DFT results

We ran SevenNet-l3i5 (machine-learned potential) on As5BIn4 [Imm2] and found that its G_H is 20.21 GPa, its polycrystalline Young's modulus (Hill) is 53.25 GPa, its polycrystalline Poisson's ratio ν (Hill average) is 0.318, its hardness (Vickers, empirical estimate) is 3.052 GPa, its longitudinal acoustic velocity (polycrystalline average) is 3.741 km/s and its transverse wave speed c_T in a polycrystalline solid is 1.935 km/s. When Sr2AsBr [R-3m] is calculated with PET-OMAD-S (machine-learned potential), the G_H is 17.86 GPa, the polycrystalline Young's modulus (Hill) is 44.27 GPa, the C11 is 59.02 GPa, the C12 is 16.84 GPa, the C13 is 17.02 GPa and the C33 is 39.56 GPa. When Cd3MgSe4 [P-43m] is calculated with PET-OMAD-S (machine-learned potential), the G_H is 13.98 GPa, the polycrystalline Young's modulus (Hill) is 38.31 GPa, the C11 is 59.73 GPa, the C12 is 43.83 GPa, the C44 is 20.40 GPa and the polycrystalline Poisson's ratio ν (Hill average) is 0.370. When BeCu2S3SeSi [Cm] is calculated with PET-MAD-S 1.6+D3(BJ) (machine-learned potential), the G_H is 41.19 GPa, the polycrystalline Young's modulus (Hill) is 107.0 GPa, the polycrystalline Poisson's ratio ν (Hill average) is 0.299, the longitudinal acoustic velocity (polycrystalline average) is 5.884 km/s, the transverse wave speed c_T in a polycrystalline solid is 3.151 km/s and the Debye temperature from elastic constants is 407.6 K. We ran PET-OMat-S (machine-learned potential) on B4TiY [Pmmm] (1 + 1 superlattice) and found that its G_H is 177.2 GPa, its polycrystalline Young's modulus (Hill) is 403.5 GPa, its polycrystalline Poisson's ratio ν (Hill average) is 0.138, its longitudinal acoustic velocity (polycrystalline average) is 9.357 km/s, its transverse wave speed c_T in a polycrystalline solid is 6.062 km/s and its Debye temperature from elastic constants is 909.2 K. When AlGaIn2P3Sb [Cm] is calculated with PBEsol, the G_H is 33.82 GPa, the polycrystalline Young's modulus (Hill) is 86.69 GPa, the ω_max(Γ) of the simulation cell is 383.0 cm^-1, the alloy formation enthalpy from the R3m parent compounds In3AlP3Sb and Ga3AlP3Sb is 10.73 meV per atom, the polycrystalline Poisson's ratio ν (Hill average) is 0.282 and the hardness (Vickers, empirical estimate) is 5.106 GPa. We ran MACE-MPA-0 (machine-learned potential) on O8TiV2Zr [P1] and found that its G_H is 62.84 GPa, its polycrystalline Young's modulus (Hill) is 165.7 GPa, its ω_max(Γ) of the simulation cell is 740.5 cm^-1, its alloy formation enthalpy from the Pc parent compounds ZrVO4 and TiVO4 is 11.51 meV per atom, its polycrystalline Poisson's ratio ν (Hill average) is 0.318 and its longitudinal acoustic velocity (polycrystalline average) is 7.160 km/s. We ran PET-OMat-S (machine-learned potential) on Ni5Ta [Cmmm] and found that its G_H is 90.60 GPa, its polycrystalline Young's modulus (Hill) is 237.0 GPa, its polycrystalline Poisson's ratio ν (Hill average) is 0.308, its longitudinal acoustic velocity (polycrystalline average) is 5.418 km/s, its transverse wave speed c_T in a polycrystalline solid is 2.853 km/s and its Debye temperature from elastic constants is 417.2 K. We ran PET-OMat-S (machine-learned potential) on CaMgLi [I4mm] and found that its G_H is 10.34 GPa, its polycrystalline Young's modulus (Hill) is 26.46 GPa, its C11 is 29.35 GPa, its C12 is 16.25 GPa, its C13 is 15.71 GPa and its C33 is 26.11 GPa. We ran PET-OMAD-S (machine-learned potential) on AlAsCa [I4/mmm] (remark: doubtful: the cell is unstable against strain in DFT) and found that its G_H is 34.96 GPa, its polycrystalline Young's modulus (Hill) is 86.54 GPa, its C11 is 111.0 GPa, its C12 is 50.36 GPa, its C13 is 16.04 GPa and its C33 is 111.2 GPa. We ran MACE-MPA-0 (machine-learned potential) on In5PSb4 [R3m] and found that its G_H is 17.79 GPa, its polycrystalline Young's modulus (Hill) is 46.99 GPa, its C11 is 74.14 GPa, its C12 is 32.31 GPa, its C13 is 25.54 GPa and its C33 is 77.49 GPa. When TaTi2W5 [C2/m] is calculated with SevenNet-l3i5 (machine-learned potential), the G_H is 53.38 GPa, the polycrystalline Young's modulus (Hill) is 148.0 GPa, the ω_max(Γ) of the simulation cell is 234.6 cm^-1, the alloy formation enthalpy from the Immm parent compounds TiW3 and TiTa3 is -31.64 meV per atom, the polycrystalline Poisson's ratio ν (Hill average) is 0.386 and the longitudinal acoustic velocity (polycrystalline average) is 4.348 km/s. When lutetium orthoaluminate [P2_1/m] is calculated with r²SCAN, the G_H is 72.03 GPa, the polycrystalline Young's modulus (Hill) is 187.6 GPa, the polycrystalline Poisson's ratio ν (Hill average) is 0.302, the longitudinal acoustic velocity (polycrystalline average) is 6.296 km/s and the transverse wave speed c_T in a polycrystalline solid is 3.353 km/s. Experiment gives Ag2Se (P212121) a Debye temperature of 141 K (298 K). When Ag2Se [P212121] is calculated with PET-OMAD-S (machine-learned potential), the G_H is 16.15 GPa, the polycrystalline Young's modulus (Hill) is 45.20 GPa, the polycrystalline Poisson's ratio ν (Hill average) is 0.399, the longitudinal acoustic velocity (polycrystalline average) is 3.343 km/s, the transverse wave speed c_T in a polycrystalline solid is 1.370 km/s and the Debye temperature from elastic constants is 173.2 K. When In2N5PSi2Sr2 [P1] is calculated with PBEsol, the G_H is 49.57 GPa, the polycrystalline Young's modulus (Hill) is 129.5 GPa, the polycrystalline Poisson's ratio ν (Hill average) is 0.306, the longitudinal acoustic velocity (polycrystalline average) is 5.996 km/s and the transverse wave speed c_T in a polycrystalline solid is 3.168 km/s. When Ca2AuO2Br [R-3m] is calculated with BEEF-vdW, the G_H is 21.96 GPa, the polycrystalline Young's modulus (Hill) is 58.10 GPa, the C11 is 90.65 GPa, the C12 is 42.29 GPa and the C13 is 30.83 GPa. When Ga2KLiS4 [I-4] is calculated with PET-OMAD-S (machine-learned potential), the G_H is 11.95 GPa, the polycrystalline Young's modulus (Hill) is 31.77 GPa, the C11 is 68.90 GPa, the C12 is 27.01 GPa, the C13 is 26.28 GPa and the C33 is 26.05 GPa. When Ru3SiZr2 [P-3m1] is calculated with r²SCAN, the G_H is 101.7 GPa, the polycrystalline Young's modulus (Hill) is 264.1 GPa, the ω_max(Γ) of the simulation cell is 250.2 cm^-1, the alloy formation enthalpy from the Pm-3m parent compounds RuSi and RuZr is -37.68 meV per atom, the polycrystalline Poisson's ratio ν (Hill average) is 0.298 and the longitudinal acoustic velocity (polycrystalline average) is 6.244 km/s. We ran PET-OMAD-S (machine-learned potential) on Sc2Y [I4/mmm] and found that its G_H is 23.33 GPa, its polycrystalline Young's modulus (Hill) is 59.60 GPa, its C11 is 81.68 GPa, its C12 is 16.13 GPa, its C13 is 35.47 GPa and its C33 is 63.38 GPa. When Au2Cs2Te4Th [C2/m] is calculated with PET-MAD-S 1.6 (machine-learned potential), the G_H is 8.29 GPa, the polycrystalline Young's modulus (Hill) is 21.59 GPa, the polycrystalline Poisson's ratio ν (Hill average) is 0.302, the longitudinal acoustic velocity (polycrystalline average) is 2.107 km/s, the transverse wave speed c_T in a polycrystalline solid is 1.122 km/s and the Debye temperature from elastic constants is 109.8 K. When AlHf4Pd [I422] is calculated with PET-OMat-S (machine-learned potential), the G_H is 24.65 GPa, the polycrystalline Young's modulus (Hill) is 68.99 GPa, the C11 is 145.0 GPa, the C12 is 104.7 GPa, the C13 is 93.77 GPa and the C33 is 151.2 GPa. When BN3Ti4 [Pm-3m] is calculated with PET-OMAD-S (machine-learned potential), the G_H is 166.9 GPa, the polycrystalline Young's modulus (Hill) is 408.2 GPa, the C11 is 520.8 GPa, the C12 is 107.9 GPa, the C44 is 144.8 GPa and the polycrystalline Poisson's ratio ν (Hill average) is 0.223. We ran PET-OMAD-S (machine-learned potential) on C2Ta2Ti [Immm] and found that its G_H is 129.0 GPa, its polycrystalline Young's modulus (Hill) is 323.3 GPa, its polycrystalline Poisson's ratio ν (Hill average) is 0.253, its longitudinal acoustic velocity (polycrystalline average) is 5.806 km/s, its transverse wave speed c_T in a polycrystalline solid is 3.338 km/s and its Debye temperature from elastic constants is 476.3 K. We ran PET-OMat-S (machine-learned potential) on Al2LaSc [P4/mmm] and found that its G_H is 31.15 GPa, its polycrystalline Young's modulus (Hill) is 79.88 GPa, its C11 is 69.41 GPa, its C12 is 57.08 GPa, its C13 is 50.80 GPa and its C33 is 99.06 GPa.